{"formula": "(101) face of alpha-cristobalite (SiO2) bearing 4.9 NH2 groups per square nanometer", "case": "surface Si atom (bonded to 3 O and N; 1.9 Å below the surface's top heavy atom; one of 4 alike)", "xc": "r2SCAN on r2SCAN+rVV10 geometries", "remark": "one of several forms of this termination; the surface is metastable, as it has a lower form", "initial-state Bader charge of Si (no core hole) [e]": 3.20, "q_Bader(Si) with the core hole (hole charge included) [e]": 3.41}